W (space group Im-3m, cubic), Ga_W at the 1/2⟨111⟩ screw dislocation, Burgers vector 1/2⟨111⟩, line along ⟨111⟩, one defect per 8.2 Å of line; PBEsol (remark: the same calculation in r2SCAN missed its lab check); segregation energy to the dislocation, sign chosen so that positive means attraction 0.73 eV
second transition state in the aqueous oxidation of the Si-H bond of Si(OH)3-H by HO2⁻, 3 further explicit waters, etchant at 1 mol/L, multistep oxidation; at this point: H-O forms, Si-H breaks, O-O breaks and H transfer; ωB97M-V/SMD//B3LYP-D4 (remark: probably too high, as this functional overestimates saddles with a long O-O bond); Wiberg bond order (WBO) of the silicon–hydrogen bond to the leaving group 0.50; IAO partial charge of the central Si 1.73 e; q_IAO(leaving H) -0.20 e